Computed values

Compound & Symmetry & System & Theory & Remark & Result \\
\hline
Fe$_{8}$Al$_{7}$Pt & I4/mmm, no. 139 & close pair & DFT (PBEsol) & doubtful: the cells may differ in a second way, such as a distortion that only some of them made, so their differences needn't come from the stated change & pair interaction energy (negative = attractive) 0.168 eV \\
Ga$_{4}$Al$_{4}$TeSe$_{7}$ & P3m1, no. 156 & - & HSE06+D3(BJ) & - & calculated widest gap in the density of states around E$_{F}$ 1.204 eV; calculated highest occupied to lowest unoccupied eigenvalue gap 1.204 eV \\
Sc$_{4}$TaP$_{3}$N$_{2}$ & Imm2, no. 44 & - & MACE-MPA-0 (machine-learned potential) & - & maximum zone-centre vibrational frequency of the computational cell 400.1 cm⁻¹ \\
Ca$_{6}$O$_{5}$F & C2/m, no. 12 & (010) facet, 5.1 Å film & DFT (PBEsol) & - & workfunction 2.35 eV \\
Mg5AgZn2 & Fmmm & neutral O interstitial, 32-atom cell, from the pure elements & DFT (PBEsol) & - & formation energy -3.59 eV \\
BaAl2Ge2 & I4/mmm & (100) surface, 6.4 Å film & DFT (PBEsol) & - & mean distance to the closest neighbouring atom 2.718 Å; height difference between the highest and lowest nuclei in the film 4.519 Å; minimum distance between any two atoms 2.517 Å \\
CsPbInCl$_{6}$ & P312, no. 149 & Au atom occupying a Pb lattice site, 1 in 6 & DFT (PBEsol) & - & cell parameter a 7.046 Å; unit-cell edge length c 7.437 Å; average nearest-neighbor distance at the 6-coordinate dopant site 2.673 Å; relative change in volume per atom -1.966 % \\
HfSn3O8 & P2 & neutral O vacancy (site 1 of 4), 24-atom cell, from the pure elements & DFT (PBEsol) & - & formation energy 4.15 eV \\
In$_{2}$Ga$_{3}$P$_{4}$As & Cm, no. 8 & neutral vacancy on the P sublattice (next to 2 Ga and 2 In), 30-atom cell, from the pure elements & PET-OMAD-S (machine-learned potential) & - & formation energy 2.48 eV \\
CdSnS$_{2}$ & P6$_{3}$mc, no. 186 & (11$\bar{2}$0) facet, 9.9 Å film & GAM & - & E$_{vac}$ − E$_{CBM}$ 3.55 eV \\
VMn$_{2}$Co & Fm$\bar{3}$m, no. 225 & - & MACE-MPA-0 (machine-learned potential) & - & ΔE$_{f}$ -0.10 eV atom⁻¹ \\
CsRb$_{2}$Au$_{3}$As$_{2}$ & R$\bar{3}$m, no. 166 & - & PET-OMat-S (machine-learned potential) & - & elastic tensor component C$_{44}$ 6.23 GPa; isotropic Poisson ratio (VRH) 0.369; polycrystalline longitudinal sound velocity 1.892 km s⁻¹; v$_{t}$ (polycrystal) 0.862 km s⁻¹; Debye temperature (elastic) 89.94 K \\
tetradymite-type Sb$_{2}$SeTe$_{2}$ & R$\bar{3}$m, no. 166 & - & vdW-DF-C09 & - & calculated highest occupied to lowest unoccupied eigenvalue gap 0.085 eV \\
CsK$_{5}$H$_{4}$F$_{2}$ & C2/m, no. 12 & - & DFT (PBEsol) & - & V/N 21.9 Å³ per atom \\
Mg2CdS2Se & Cmc21 & - & hybrid DFT (HSE06) & - & V/N 24.7 Å³ per atom \\
Pt$_{3}$Pd & P6$_{3}$/mmc, no. 194 & (0001) facet, 4.6 Å film & r²SCAN+SOC & - & surface formation energy 1.48 J/m2 \\
Sc$_{2}$Cr$_{2}$CSi$_{2}$ & C2/m, no. 12 & (100) facet, 8.5 Å film & PBEsol+DMFT & - & maximum PM-phase persistent d-shell moment 3.572 μ_B; largest instantaneous d-electron local moment 3.787 μ_B \\
InGaAl5P7 & R3m & neutral P-on-Al antisite (site 3 of 5), 42-atom cell & DFT-LDA & - & calculated highest occupied to lowest unoccupied eigenvalue gap 0.070 eV \\
TiIrPt & P63/mmc & (10-10) surface, 11.3 Å film & r²SCAN+D3(BJ)-ATM+SOC & - & workfunction 3.83 eV \\
Sr$_{2}$CN$_{2}$F$_{2}$ & P$\bar{3}$m1, no. 164 & (11$\bar{2}$0) facet, 10.0 Å film & DFT (r2SCAN) & - & calculated direct band gap 3.279 eV \\
ScHf$_{2}$Zr$_{3}$N$_{6}$ & C2/m, no. 12 & (010) facet, 4.8 Å film & r²SCAN+SOC & - & workfunction 3.30 eV \\
D019 Ti$_{3}$Sn & P6$_{3}$/mmc, no. 194 & (10$\bar{1}$0) facet, 10.1 Å film & hybrid DFT (HSE06) & - & calculated band gap 0.00 eV \\
Au2InSn3 & P-6m2 & Zn substituting for Au (next to 1 Au, 1 In and 6 Sn), 1 in 12 & MACE-MPA-0 (machine-learned potential) & - & energy of substitution 0.38 eV \\
Mn$_{2}$AlB$_{2}$ MAB phase & - & Sn atom occupying an Al lattice site, 1 in 5 & MS-B86bl & - & near-Fermi-level density of states (DOS, window half-width ≈ 0.4 eV) 0.424 states/eV per atom \\
Zr$_{5}$Sb$_{3}$ & P6$_{3}$/mcm, no. 193 & neutral Zr interstitial, 32-atom cell, Zr-rich & DFT (r2SCAN) & - & formation energy 1.35 eV \\
Mg$_{3}$Cd$_{2}$Zn$_{3}$S$_{8}$ & Pm, no. 6 & Ga atom occupying a Mg lattice site (site 3 of 3), 1 in 6 & DFT (r2SCAN) & - & energy of substitution 3.10 eV \\
La$_{3}$Ru$_{2}$Cu$_{4}$ & C2/m, no. 12 & (110) facet, 7.8 Å film & hybrid DFT (HSE06) & - & workfunction 2.96 eV \\
MgLa$_{2}$Co$_{2}$ & P4/mbm, no. 127 & (101) facet, 8.7 Å film & DFT (r2SCAN) & - & near-Fermi-level density of states (DOS, window half-width ≈ 0.2 eV) 0.783 states/eV per atom \\
LiTiIrSi & F$\bar{4}$3m, no. 216 & Ca atom occupying a Li lattice site, 1 in 16 & SevenNet-l3i5 (machine-learned potential) & - & energy of substitution 1.75 eV \\
Sc$_{8}$Te & P$\bar{6}$2m, no. 189 & - & r²SCAN+SOC & doubtful: it includes the strain energy of another functional's geometry & ΔE$_{f}$ -0.33 eV atom⁻¹ \\
Si$_{8}$C$_{7}$Ge & Pmm2, no. 25 & neutral vacancy on the Si sublattice (site 4 of 6), 32-atom cell, from the pure elements & hybrid DFT (HSE06) & doubtful: it includes the strain energy of another functional's geometry & formation energy 6.63 eV \\
PbMnBr$_{4}$ & P2/m, no. 10 & - & rVV10 & - & V/N 31.0 Å³ per atom \\